formula, space group, case, theory, remark, result
Mo guest atoms at the symmetric (11-21)[1-100] tilt boundary of hcp Ru, -, "substituting for Ru, 1.19 solute atoms per nm²", PBEsol + Landauer transport, the same calculation in r2SCAN missed its lab check on pure metals' clean boundaries; may not be converged, solute-induced increase in specific grain boundary resistance 0.029 fΩ m²; area-specific resistance 0.427 fΩ m²; mean electron reflection probability 40.0 %; specific Landauer conductance (per unit area) 0.9363 ×10¹⁵ S/m²
non-crystalline In-Ga oxide of metal composition In:Ga = 3:1, -, "O atom (bonded to 3 In; 2.80 Å from the defect) at interstitial H (charge -1; as H on metal; nearest metals In at 1.8 Å, In at 1.9 Å, Ga at 2.8 Å, In at 3.1 Å and In at 3.4 Å)", DFT-r2SCAN, such values missed their lab check; a learned potential made the glass; usually not the lowest form at this charge, ¹⁷O quadrupole coupling constant (C_Q) 6.45 MHz; η (EFG) 0.33
rutile (O2Ti), -, "substitutional osmium on the titanium site (Os_Ti), charge +1, spin 3/2, about D2h symmetry, nucleus: Os with 6 O at 1.94 to 1.96 Å, part of the defect and with the most spin", r²SCAN on HSE06 geometries, -, Voronoi spin population of the atom 1.892 electrons
CaF2, Fm-3m, interstitial Pt, DFT-HSE06, a lower state may be missing; this method missed its lab check on levels, ZPL energy for hole capture by the 0 charge state 4.76 eV; structural relaxation energy after a defect of charge 0 captures a hole 2.16 eV; luminescence peak if a centre of charge 0 captures a hole radiatively 2.60 eV; emission bandwidth at room temperature for hole capture by a center of charge 0 0.83 eV
shorted capacitor of wurtzite Al0.67Sc0.33N (0001) on Pt(111) and under Ti(0001), -, "8 cation planes thick, ordered alloy with zigzag chains of the rarer cation, fcc Pt and hcp Ti strained to fit the film, single domain, at the top electrode", r²SCAN+rVV10, this method missed its lab check; an electrode reconstructed; an interface reacted; includes any change in the interface's bonding, electron barrier with polarization pointing away from the electrode minus that with it pointing toward the electrode 0.21 eV; effective interfacial screening length 0.009 angstrom
Rh(EtCp)(chd) adsorbed on Rh(211) precovered with 7.9 NH per nm², -, "1.78 nm² cell, chd: 1,3-cyclohexadiene", RPBE//rev-vdW-DF2, the same calculation in rev-vdW-DF2 missed its lab check on clean surfaces, adsorption energy ΔE_ads (exothermic negative) 0.82 eV
Ge, -, "aluminum–fluorine defect pair (Al_Ge–F_i), at the measured lattice, charge 0, C1 but nearly Cs symmetry, atom: the defect's F, with 1 Al and 1 Ge as neighbours", DFT-r2SCAN, the cell may be too small, single-atom spring constant k_max along the stiffest direction with all other atoms clamped 22.6 eV/Å²; intermediate principal value of the onsite force-constant tensor Φii (all other atoms clamped) 2.74 eV/Å²; on-site force constant along the softest direction (all other atoms fixed) 0.76 eV/Å²
the reaction Hf(CH3)* → Hf* + CH3* on Hf/N-terminated HfN(100), -, -, harmonic transition-state theory on optB88-vdW//rev-vdW-DF2, the same calculation in rev-vdW-DF2 missed its lab check on barriers, "log10(k1/s⁻¹), forward step, T = 200 °C 1.8; log10(k1/s⁻¹), forward step, T = 300 °C 3.7; log10(k1/s⁻¹), forward step, T = 400 °C 5.1; log10 of the reverse rate coefficient in s⁻¹ per surface site at 300 °C, for unit coverages of the reacting species 7.9"